Within DFT (r2SCAN), TiPtZn [P63/mmc] is found to have a Ti-projected spin moment magnitude from a calculation with spin-orbit coupling of 0.39 Bohr magnetons.

KVF4 [Pna21] was studied in r²SCAN+U, where its dNN(V–F) equals 1.88 Å and its dNN(K–F) equals 2.63 Å.